When Rh₂RbAs₂ in I4/mmm is calculated with r2SCAN, the cell volume per atom is 23 Å^3/atom. When WMgYLiN₄ in Pc is calculated with r2SCAN, the cell volume per atom is 14 Å^3/atom. We ran r2SCAN+rVV10 on Ge(SO4)2 in C2/c and found that its cell volume per atom is 13 Å^3/atom. When LuB in P6/mmm is calculated with r2SCAN+rVV10, the cell volume per atom is 16 Å^3/atom. When Ag₂NdGe₂ in I4/mmm is calculated with r2SCAN, the cell volume per atom is 20 Å^3/atom. We ran r2SCAN on Th₃La₂BSb₃ in P6₃/mcm and found that its cell volume per atom is 28 Å^3/atom. We ran r2SCAN on Mn₄B₄H in Pmm2 and found that its cell volume per atom is 8 Å^3/atom. We ran r2SCAN on TaSiP in P4/nmm and found that its cell volume per atom is 15 Å^3/atom.